Simulation summary

compound & functional & remark & energy at the step's foot relative to the terrace [eV] \\
\hline
single Mg adatom at a triangular-microfacet step edge (B step) on the (111) face of Ir & RPBE & - & -0.612 \\
single Pt adatom at a triangular-microfacet step edge (B step) on the (111) face of Ag & r2SCAN+rVV10 & the adatom is metastable, as it's lower once it enters or rearranges the surface & -1.000 \\
a single Au adatom at an A step (with a square microfacet) of Rh(111) & r2SCAN+rVV10 & the slab's magnetism may be an artefact & -0.798 \\
a single Au adatom at a close-packed step of V(110) & RPBE & the program warned about an electronic state & -0.168 \\